First-principles data

- wurtzite InP, [0001] axis strained uniaxially by +3%: Vashishta (force field) lowest zone-centre optic mode frequency (negative when imaginary) 75.58 cm⁻¹
- 2H-GaSb: DFT-PBE mass density 5.304 g/cm3, avg. NN distance rNN 2.687 angstrom, cell length a 4.379 angstrom, lattice parameter c 7.220 angstrom, ⟨d⟩ from the Sb site to its 4 NNs 2.690 angstrom [lab value: GaSb (cubic, F-43m): density 5.61 g/cm³]
- ZnWO4 [No. 15]: DFT (LDA) (remark: doubtful: it includes the strain energy of another functional's geometry) ΔEf -2.15 eV/atom [lab value: ZnWO4 (P2/c): formation enthalpy -293 kcal/mol (298 K)]
- ScNiBi [No. 216], in the ScNiSb lattice: DFT (LDA) Voigt–Reuss–Hill shear modulus 76.43 GPa, isotropic Young's modulus in the Voigt–Reuss–Hill (VRH) scheme 197.0 GPa, elastic tensor component C11 269.3 GPa, elastic tensor component C12 98.16 GPa, elastic tensor component C44 70.88 GPa